pristine rhodium (111) substrate, surface Rh atom (bonded to 9 Rh, and to Mo of the adsorbate; 0.1 Å above the adsorbate-free surface's top heavy atom) beside intact adsorbed MoF6, coverage 1.01 per nm² / r2SCAN ΔSCF on r2SCAN+rVV10 geometries (remark: its lab check passed, but had no case like this) / BE(Rh 3d5/2) relative to the Fermi edge with single-line experimental calibration 307.42 eV / ΔE<sub>B</sub>(Rh 3d5/2) relative to the substrate line 0.20 eV / initial-state Rh 3d5/2 chemical shift referenced to the substrate signal -0.26 eV / final-state term of ΔE<sub>B</sub>(Rh 3d5/2) relative to the substrate peak 0.46 eV